When CaNi2Zn5 in No. 71 is calculated with r2SCAN, the d_NN(Ni–Zn) is 2.33 Å and the d_NN(Ca–Ni) is 3.03 Å.